{"compound": "Rb2Sn2O3", "space_group": "#166", "system": "(01-15) face", "method": "r2SCAN+rVV10", "surface energy [J/m²]": 0.55}